Computed values

| formula | symmetry | theory | remark | bulk modulus [GPa] |
|---|---|---|---|---|
| BaAgGe3 | I4mm, tetragonal | HSE12 | - | 60 |
| Pb3CdSeTe3 | Amm2 | GFN1-xTB (tight binding) | doubtful: it relaxed to a cell whose proportions differ from the given one's by over 8% | 74 |
| ZrPt4Sn | F-43m, cubic | BEEF-vdW | - | 170 |
| half-Heusler TaRhSn | - | PBEsol | - | 183 |
| BaIr2Ni | R3m, rhombohedral | PBEsol | - | 109 |
| La3YBi4 | Cmmm | PBEsol | - | 54 |
| YIrP | P-62m, hexagonal | PBEsol | - | 177 |
| Ta3NbCN3 | Pm, monoclinic | PBEsol | - | 341 |
| Cs2GaF5 | P4/mmm, tetragonal | HISS | - | 25 |
| Al4PAs2Sb | I-4, tetragonal | r²SCAN | - | 73 |
| Mn2FeSn | P4/mmm, tetragonal | PBEsol | - | 168 |
| HgGa4As4Te | R3m, rhombohedral | PET-OMat-S (machine-learned potential) | - | 52 |